Simulation summary

(101)-oriented α-cristobalite SiO2 with single ≡Si–OH groups at a surface concentration of 4.9 nm⁻², RuO4 adsorbed, cell footprint 1.63 nm²
functional: transition-state theory on ωB97M-V//r2SCAN+rVV10
remark: not checked against measurements
Arrhenius activation energy of molecular desorption (250 °C): 0.31 eV
log10 of the rate constant of molecular desorption in s⁻¹ (150 °C): 11.5
log10 of the rate constant of molecular desorption in s⁻¹ (250 °C): 12.2
log10 of the rate constant of molecular desorption in s⁻¹ (350 °C): 12.6
log10 of the rate constant of molecular desorption in s⁻¹ (450 °C): 13.0